Calculated properties

Within PBE, VMoCo2Ni2 in #5 is found to have a calculated band gap of 0.0 eV.
Within HSE06@PBE, Y3TlZnP4 in #215 is found to have a calculated band gap of 1.5 eV.
Within PBE, KCaCO3F in #187 is found to have a calculated band gap of 4.3 eV.
Within PW91, the (100) surface plane of PtPdGeSi in #31 (thickness t = 8.9 Å) is found to have a calculated band gap of 0.0 eV.
Within PBEsol, Cs4PBr in R-3m is found to have a calculated band gap of 0.0 eV.
BaCuO2 in #63 was studied in PBEsol, where its calculated band gap equals 0.0 eV.
Y3InP2N2 in #123 was studied in SCAN, where its calculated band gap equals 0.0 eV.
MgCdZn2Se3S in #8 was studied in r2SCAN, where its calculated band gap equals 2.0 eV.